Simulation summary

| Formula | Symmetry | System | Functional | Remark | Result | expt. |
|---|---|---|---|---|---|---|
| rhombohedral LiFe₂Cr₃O₈ | R3m, no. 160 | - | r²SCAN+U | - | density 4.64 g/cm³; energy above competing phases 11 meV/atom | - |
| rhombohedral YBiMn₂O₆ | R3, no. 146 | - | r²SCAN+U | - | largest atomic moment 3.90 μB; magnetisation 0.78 T; lead of parallel spins over the best other order 25 meV per magnetic atom | - |
| orthorhombic Cr₂SiO₄ | Fddd, no. 70 | - | PBEsol+DMFT at 600 K, paramagnetic | - | largest instantaneous local moment along one axis by DMFT 3.93 μB; paramagnet's largest lasting local moment along one axis by DMFT 3.9 μB; gap of the paramagnet by DMFT 2.1 eV | - |
| CuNiS2 | P42/mmc | - | r²SCAN | - | volume 16.3 Å³ per atom | - |
| elpasolite Rb2NaYF6 | Fm-3m | - | r²SCAN+rVV10 | - | net moment 0.00 μB per atom | - |
| orthorhombic Tl₂AgCuTe₂ | Pmn2₁, no. 31 | - | r²SCAN+rVV10 | - | net moment 0.00 μB per atom | - |
| NpPt2Ge2 | Fmmm | - | r²SCAN | - | volume 19.1 Å³ per atom | - |
| monoclinic BaTh(PO₄)₂ | C2/c, no. 15 | - | r²SCAN+rVV10 | - | density 5.82 g/cm³; energy above competing phases -62 meV/atom; cohesive energy 6.48 eV/atom | - |
| tetragonal LiMgAs | P4/nmm, no. 129 | - | r²SCAN+rVV10 | - | density 2.98 g/cm³; energy above competing phases 21 meV/atom; cohesive energy 3.03 eV/atom | - |
| monoclinic BaIn₂SnS₆ | C2/m, no. 12 | - | PBE | - | energy of formation -0.86 eV per atom | - |
| orthorhombic MoBr₃ | Pmmn, no. 59 | - | r²SCAN+rVV10 | - | net moment 0.00 μB per atom | - |
| rhombohedral LiScS₂ | R-3m, no. 166 | - | r²SCAN | - | density 2.68 g/cm³; energy above competing phases -87 meV/atom | - |
| monoclinic CrRuBr₆ | P2/m, no. 10 | - | r²SCAN+U+rVV10 | - | volume 26.6 Å³ per atom | - |
| monoclinic TlMoF₆ | C2/m, no. 12 | - | r²SCAN+U | the magnetic order is undecided | largest atomic moment 0.53 μB; magnetisation 0.09 T; lead of parallel spins over the best other order 0.0 meV per magnetic atom | - |
| orthorhombic Ho₄GeO₄ | Cmmm, no. 65 | - | PBE | - | density 7.26 g/cm³; energy above competing phases 153 meV/atom; states at Fermi level 0.26 per eV per atom | - |
| trigonal KNaSeF₆ | P312, no. 149 | - | r²SCAN+rVV10 | - | energy of formation -2.36 eV per atom | - |
| cubic Sc₄Ir₇Si₆ | Im-3m, no. 229 | element: Sc | r²SCAN | - | field gradient Vzz at Sc 7.39 10²¹ V/m²; asymmetry η of the gradient at Sc 0.00; quadrupole coupling of ⁴⁵Sc 39.30 MHz; frequency of ⁴⁵Sc's highest NQR line 8.42 MHz | - |
| rhombohedral U₅BP₂S₂ | R-3m, no. 166 | - | r²SCAN | - | density 10.18 g/cm³; states at Fermi level 0.74 per eV per atom | - |
| rhombohedral KZnCrF₆ | R-3m, no. 166 | - | r²SCAN+U | - | energy of formation -2.91 eV per atom | - |
| BaCu2S2 | P-3m1 | - | r²SCAN+rVV10 | - | net moment 0.00 μB per atom | - |
| tetragonal VNi₂Ru | P4/mmm, no. 123 | - | r²SCAN | - | largest atomic moment 0.42 μB; magnetisation 0.18 T; size of the spin polarisation at Fermi level 53 % | - |
| rhombohedral K₃LuBr₆ | R-3c, no. 167 | - | HSE06 | - | theoretical band gap 5.83 eV | - |
| Mo2BC | Cmcm | no spin | r²SCAN | - | density 8.63 g/cm³; cohesive energy 6.55 eV/atom; states at Fermi level 0.363 per eV per atom | Mo2BC (Cmcm): density = 8.74 g/cm³ (from unit cell) |
| Na2MoCl4 | P4/mmm | - | r²SCAN+rVV10 | - | largest atomic moment 0.72 μB; magnetisation 0.00 T | - |
| TlAgCu2F6 | P4/nbm | - | r²SCAN | - | density 6.91 g/cm³; energy above competing phases 17 meV/atom; cohesive energy 3.53 eV/atom | - |
| trigonal VCoAsTe | P3m1, no. 156 | - | r²SCAN | - | volume 17.8 Å³ per atom | - |
| BaAuTeF | Cmce | - | r²SCAN+rVV10 | - | volume 23.9 Å³ per atom | - |
| rhombohedral Mn₂O₃ | R-3, no. 148 | - | HSE06 | - | theoretical least direct gap 2.55 eV; density 5.15 g/cm³ | Mn2O3 (cubic, Ia-3): density = 4.81 g/cm³; Mn2O3 (ζ, perovskite, P-1): band gap = 0.45 eV (direct) |
| tetragonal Ce₃V₂N₆ | I4/mmm, no. 139 | - | r²SCAN | - | net moment 0.00 μB per atom | - |
| rhombohedral MnTcO₃ | R-3, no. 148 | - | r²SCANh | - | volume 11.2 Å³ per atom | - |
| tetragonal SrCdPF | P4/nmm, no. 129 | - | r²SCAN | - | volume 20.2 Å³ per atom | - |
| NbReO4Cl4 | Cm | - | r²SCAN | - | volume 21.7 Å³ per atom | - |